DFT (r2SCAN) run on CaCuBi (P63mc) (remark: doubtful: it relaxed to a cell whose proportions differ from the given one's by over 8%) finished: formation energy per atom = -0.57 eV atom⁻¹
DFT-PBEsol run on GaGe2Bi (I-42d) finished: formation energy per atom = 0.12 eV atom⁻¹
DFT (LDA) run on As9Se2S4 (P-1) (remark: doubtful: it includes the strain energy of another functional's geometry) finished: formation energy per atom = -0.06 eV atom⁻¹
PET-MAD-S 1.6 (machine-learned potential) run on Nb5Se4 (I4/m) finished: formation energy per atom = -0.79 eV atom⁻¹